* Tm2PbS4 (Pnma): hybrid DFT (HSE06) (remark: 4f levels left out) calculated electronic band gap E$_g$ with SOC included 2.64 eV, calculated smallest direct gap including spin–orbit coupling (SOC) 2.91 eV
* IrBrCl$_3$ (Cc): r2SCAN+rVV10 calculated electronic band gap E$_g$ with SOC included 0.08 eV
* K$_2$IrBr$_2$F$_4$ (C2/m): DFT (r2SCAN) calculated electronic band gap E$_g$ with SOC included 0.58 eV
* K$_4$Sm$_3$BiS$_8$ (R$\bar{3}$m): hybrid DFT (HSE06) (remark: 4f levels left out) calculated electronic band gap E$_g$ with SOC included 3.04 eV
* PrBiO$_2$Cl$_2$ (P4mm): hybrid DFT (HSE06) (remark: 4f levels left out) calculated electronic band gap E$_g$ with SOC included 3.19 eV, calculated smallest direct gap including spin–orbit coupling (SOC) 3.47 eV
* B$_{0.946}$Ga$_{0.054}$N (P6$_3$/mmc), random-alloy phase: hybrid DFT (HSE06) (remark: The cell didn't keep the structure that is given, since its layers have bonded to each other (one Ga-N contact between them has closed from 3.33 to 2.06 Å), so its values are those of a distorted form) calculated electronic band gap E$_g$ with SOC included 5.31 eV
* Cd$_{0.9}$Zn$_{0.1}$SnAs$_2$ (I$\bar{4}$2d), random-alloy phase: hybrid DFT (HSE06) calculated electronic band gap E$_g$ with SOC included 0.23 eV, calculated band-gap bowing 0.10 eV
* PuLi12N6 (R-3): DFT (r2SCAN) calculated electronic band gap E$_g$ with SOC included 0.59 eV
* La$_4$Cu$_4$O$_4$Se$_3$S (P4mm): GW (G0W0 from r2SCAN) calculated electronic band gap E$_g$ with SOC included 2.84 eV
* TlTm(SO$_4$)$_2$ (C2/m): hybrid DFT (HSE06) (remark: 4f levels left out) calculated electronic band gap E$_g$ with SOC included 6.41 eV, calculated smallest direct gap including spin–orbit coupling (SOC) 6.52 eV
* TlPbErCl$_6$ (P$\bar{3}$1c): hybrid DFT (HSE06) (remark: 4f levels left out) calculated electronic band gap E$_g$ with SOC included 4.24 eV, calculated smallest direct gap including spin–orbit coupling (SOC) 4.27 eV
* K$_2$DyBiSe$_4$ (P2/m): hybrid DFT (HSE06) (remark: 4f levels left out) calculated electronic band gap E$_g$ with SOC included 1.98 eV, calculated smallest direct gap including spin–orbit coupling (SOC) 2.03 eV